According to r2SCAN meta-GGA, a neutral mercury vacancy defect (Vac$_\text{Hg}$) (site 2 of 2) in CdHgZnS$_{3}$ (space group No. 156) (36-atom host supercell) (remark: doubtful: the moment doesn't fit the electron count, so bands are partly filled on this k-mesh) has a cell spin magnetic moment of 0.889 Bohr magnetons and a largest local magnetic moment (spin contribution) of 0.127 Bohr magnetons.